First-principles data

[optPBE-vdW] Zn2SnPbSb4 (space group I-4, tetragonal): cell volume per atom = 34 A^3/atom